According to r²SCAN, θ-CuAl<sub>2</sub> with Cu substituted on Al sites at the (101)[010] symmetric tilt grain boundary (in place of an aluminum atom 1.8 Å from the boundary plane, one antisite atom per 0.92 nm²) (remark: not checked against measurements; a lower structure of the clean boundary exists) has a segregation energy from a substitutional site in bulk CuAl2 (negative if bound) of -0.12 eV.